Computed values

- Mg2HfPt3 (10-10) (#164), thickness t = 3.9 Å: mBEEF (remark: doubtful) density of electronic states g(E) within roughly 0.2 eV on either side of the Fermi level 0.240 states/eV per atom
- Ra2YMoO6 (1 1 0) (#225), thickness t = 6.0 Å: HISS density of electronic states g(E) within roughly 0.2 eV on either side of the Fermi level 0.533 states/eV per atom
- SrPdCuAsSb (#129): r2SCAN density of electronic states g(E) within roughly 0.2 eV on either side of the Fermi level 0.406 states/eV per atom
- PdNi3B2 (1 1 0) (#42), thickness t = 7.5 Å: SCAN+rVV10 (remark: doubtful: the cells may differ in a second way, such as a distortion that only some of them made, so their differences needn't come from the stated change) density of electronic states g(E) within roughly 0.2 eV on either side of the Fermi level 0.550 states/eV per atom